F2/r-TiO2(110) (clean) (non-dissociative adsorption, θ = 0.87 nm⁻²) was studied in ωB97M-V//r2SCAN+rVV10 (remark: not checked against measurements; depends on the slab's thickness; at best metastable, as a reacted form is lower in r2SCAN+rVV10), where its E_ads (negative for stable adsorption) equals -0.10 eV.
Within r2SCAN+rVV10, CH4 on the fluorinated MgO(111) surface (bridging F, 13.1 per nm²) (non-dissociative adsorption, θ = 1.09 nm⁻²) (remark: not checked against measurements) is found to have an E_ads (negative for stable adsorption) of -0.10 eV.
Within RPBE//rev-vdW-DF2, SiH3OC(CH3)(CHC(CH3)(O)) adsorbed on Ir(100) (remark: the same calculation in rev-vdW-DF2 missed its lab check; a lower, chelated state may have been missed) is found to have an adsorption energy (negative values indicate binding) of -0.05 eV and a formation energy relative to CH4(g), H2O(g), SiH4(g) and H2(g) of 6.16 eV.
Within optB88-vdW//rev-vdW-DF2, SiH3CH3 on the Si-terminated (110) surface of Mo3Si precovered with 17.7 F/nm² (supercell area of 1.35 nm²) (remark: the same calculation in rev-vdW-DF2 missed its lab check on clean surfaces; the surface itself rearranges) is found to have an adsorption energy (negative values indicate binding) of -0.37 eV.